Calculated properties

crystal & symmetry & functional & magnetic moment [μB/atom] \\
\hline
Cr4O3F9 & P1 & r²SCAN+U & 0.56 \\